Simulation summary

Task: estimate the r²SCAN result for Ag<sub>2</sub>MgSe<sub>4</sub>Ti (space group #82) (remark: doubtful).
Answer: mean electron mass 1.09 m_e

Q: What does HSE06 give for β-Br<sub>3</sub>CsPb (+2.4% biaxial strain in the (001) plane) (remark: doubtful: the result may have an error that comes from the set-up or the analysis)?
A: The mean electron mass is 0.27 m_e.

Q: What does r²SCAN give for NaScSe<sub>2</sub> (space group #156)?
A: The mean electron mass is 1.10 m_e.

Task: estimate the HSE06 result for AlInSe<sub>2</sub> (space group #122) (at 2 GPa).
Answer: mean electron mass 0.30 m_e

Q: What does r²SCAN give for Al<sub>2</sub>GaInN<sub>4</sub> (space group #12)?
A: The mean electron mass is 0.35 m_e.

Q: What does PBEsol give for Rb2AgRhF6 (space group Fm-3m)?
A: The mean electron mass is 0.92 m_e.

Task: estimate the HLE17 result for CdCs<sub>2</sub>MgP<sub>2</sub> (space group #115).
Answer: mean electron mass 0.28 m_e

Q: What does PBEsol give for CsI<sub>3</sub>K<sub>2</sub> (space group #164)?
A: The mean electron mass is 0.33 m_e.